At the HSE06 level, Ba4Mo2SO7 (C2/m) (remark: doubtful: it includes the strain energy of another functional's geometry) shows a mixing energy relative to Ba2MoO4 and Ba2MoS4 in the I4/mmm structure of 125.3 meV atom⁻¹.